## dried amorphous SiO$_{2}$ with 1.4 × 10¹⁴ free OH/cm² and strained, exposed surface Si, HfCl4 adsorbed on a full inhibitor layer of aniline (bound by aniline → C6H6N* + H*; 1.4 per nm²), 1.45 nm² supercell
rev-vdW-DF2//r²SCAN+rVV10 results
remark: not checked against measurements; one patch of a glass that a learned potential made; the slab has a lower form
molecular adsorption energy (negative if bound): -0.90 eV

## a-Si$_{3}$N$_{4}$ surface bearing 4.3 NH$_{2}$ groups and 4.3 NH groups per nm², HfCl4 adsorbed on a full inhibitor layer of butanoic acid (bound by nPrCOOH + NH2* → C4H7O2* + NH3; 4.3 per nm²), 1.16 nm² supercell
HSE06-D3(BJ)//r²SCAN+rVV10 results
remark: not checked against measurements; one patch of a glass that a learned potential made; the slab has a lower form
molecular adsorption energy (negative if bound): -1.33 eV